## elementary step CH3CH(CH3)OH* → CH3C(CH3)OH* + H* on CH3-covered Ru(0001) with 5.9 preadsorbed CH3 per nm², simulation cell of 1.02 nm² in the surface plane
rev-vdW-DF2 results
C–H distance in the transition state, breaking bond: 1.57 Å
rigid-slab imaginary frequency at the first-order saddle point, given as a positive number: 955 cm^-1
Bader charge on the adsorbate in the transition state (net): -0.16 e
zero-point energy correction to the forward activation energy: -0.18 eV

## CH3N(CH2)CH3* → CH3N(CH2)CH2* + H* on θ-CuAl2(101) (Al/Cu-terminated)
rev-vdW-DF2 results
C–H distance in the transition state, breaking bond: 1.83 Å
rigid-slab imaginary frequency at the first-order saddle point, given as a positive number: 698 cm^-1
Bader charge on the adsorbate in the transition state (net): -0.59 e
zero-point energy correction to the forward activation energy: -0.19 eV